We ran ωB97X-D3(BJ) on the gas-phase oxidative addition Rh(MeCp) + H2 → RhH2(MeCp) and found that its cleaved H-H bond distance in the product is 1.84 Å, its Mayer bond order between the formerly bonded H atoms in the product is 0.05, its newly formed Rh–H bond distance in the product is 1.56 Å, its Mayer's bond order for the new rhodium-hydrogen bond in the reaction product is 0.89 and its Rh Hirshfeld charge (product) is 0.24 e. When a fluorine–fluorine defect pair (F$_\text{O}$–F$_\text{i}$) in monoclinic InGaZnO$_{4}$ (space group P2/m, no. 10) (cation-ordered phase, lowest-total-energy configuration at each defect charge) is calculated with HSE06 (remark: not checked against measurements), the lowest principal value of the force dipole tensor at defect charge q = 0 (positive when it dilates the crystal) is 7.5 eV, the middle principal value of the elastic dipole tensor P$_{ij}$ at q = 0 (positive = expands the crystal) is 14.1 eV and the maximum eigenvalue of the elastic dipole tensor P$_{ij}$ for q = 0 (positive = expansive) is 17.4 eV.